crystal, system, method, remark, net Ir growth per cycle (200 °C) [atoms/nm²]
deposition of iridium on Ir(111) by thermal ALD cycles of Ir(CF3COCHCOCF3)(CO)2/NH3/H2, "doses: 10 Pa for 2 s then 100 Pa for 10 s then 100 Pa for 10 s, with 5 s purges, hfac: hexafluoroacetylacetonate", a mean-field microkinetic model on optB88-vdW//rev-vdW-DF2 (worse than guessing on published processes), "this model missed its lab check; the model has no sink for the precursor's carbon, so any that stays limits growth; self-limited growth, with solid C favoured", 1.1